DFT results

We ran PET-MAD-S 1.6 (machine-learned potential) on CdSrBaF₆ (Imm2) and found that its heat of formation is -3.6 eV atom⁻¹. When InScHf (P4/nmm) is calculated with PBEsol, the average DOS within approximately ±0.2 eV of the Fermi level is 0.870 states/eV per atom. We ran PBEsol on SiGeO4 (P1) and found that its heat of formation is -2.2 eV atom⁻¹. We ran rVV10 on CoAsS4 (C2/m) and found that its minimum optical phonon frequency ω_min at the Γ point (imaginary modes negative) is 133.8 cm^-1. When Gd2S3-type scandia is calculated with vdW-DF3-opt2, the theoretical band-gap energy is 2.3 eV. When Sc2O3 (cubic, Ia-3) is measured, the band gap is 6.0 eV. We ran r2SCAN on BaZn (Pm-3m) and found that its unit-cell parameter a is 4.080 angstrom, its crystallographic density Dx is 4.955 g/cm3, its ⟨dNN⟩ is 3.534 angstrom and its smallest separation between any zinc atom and another atom is 3.534 angstrom. Experiment gives BaZn (Pm-3m) a = 4.09 Å (CsCl type). We ran MACE-MPA-0 (machine-learned potential) on PbBeN₂ (I4̄2d) and found that its elastic stiffness c44 is 95.09 GPa, its Poisson's ratio (Voigt–Reuss–Hill average) is 0.304, its polycrystalline longitudinal elastic wave velocity vl is 5.440 km s⁻¹, its aggregate shear-wave velocity VS is 2.888 km s⁻¹ and its Debye temperature from elastic constants is 419.6 K. We ran DD-PBE0 on calcium tin oxide (CaSnO₃) (Cmcm) and found that its theoretical direct band gap is 4.824 eV. We ran PBEsol+U+SOC on BiMoBaO₆ (P312) (lattice parameters set to BaMoSbO₆ values) and found that its average DOS within approximately ±0.2 eV of the Fermi level is 0.303 states/eV per atom. We ran MACE-MPA-0 (machine-learned potential) on ordered Ta₀.₄Nb₀.₆ (Fmmm) and found that its polycrystalline shear modulus in the Voigt-Reuss-Hill approximation is 12.87 GPa, its E_VRH is 37.69 GPa, its Poisson's ratio (Voigt–Reuss–Hill average) is 0.465, its polycrystalline longitudinal elastic wave velocity vl is 4.094 km s⁻¹, its aggregate shear-wave velocity VS is 1.053 km s⁻¹ and its Debye temperature from elastic constants is 135.7 K. As measured, Ta0.4Nb0.6 (alloy, Im-3m) has a Debye temperature of 260 K. We ran LDA on AgAsN₂ (I4̄2d) (remark: doubtful) and found that its mh* (harmonic average over directions) is 1.358 m0. When Hf4InGeN2 (P-6m2) is calculated with r2SCAN, the theoretical band-gap energy is 0.0 eV. We ran r2SCAN on sphalerite zinc(II) selenide (under uniaxial strain of +1.5% in the [111] direction) and found that its E(ε) − E(0) is 1.523 meV atom⁻¹ and its σ_uniaxial (tensile > 0) is 1.519 GPa. We ran r2SCAN on Al₇P₆Sb (R3m) and found that its minimum optical phonon frequency ω_min at the Γ point (imaginary modes negative) is 45.51 cm^-1. When B₄As₃P (Cm) is calculated with optB86b-vdW, the energy relative to the composition-weighted average of BAs and BP in their P63mc forms is 13.55 meV atom⁻¹. When Mo3Cu (P2/m) is calculated with PET-OMat-S (machine-learned potential) (remark: without LO-TO splitting), the maximum zone-center phonon frequency (no LO-TO splitting) is 226 cm^-1.